Simulation summary

MACE-MPA-0+D3(BJ) (machine-learned potential) gives monoclinic Cu₂InAlO₄ (space group C2/m) a ΔEf of -1.69 eV/atom.
DFT (LDA) predicts that a freestanding sheet of trigonal MoSeTe (space group P3̄m1) (layer count 1) has a ΔEf of -0.45 eV/atom.
PET-OMat-S (machine-learned potential) predicts that WZ AlAs has a ΔEf of -0.48 eV/atom. Experimentally, AlAs (F-43m) has a formation enthalpy of -116.3 kJ/mol (298.15 K).
DFT-r2SCAN predicts that alpha-Ge₃N₄ (remark: doubtful: it includes the strain energy of another functional's geometry) has a ΔEf of -0.16 eV/atom. Experiment gives Ge3N4 (phase not stated) a formation enthalpy of -61.9 kJ/mol (298 K).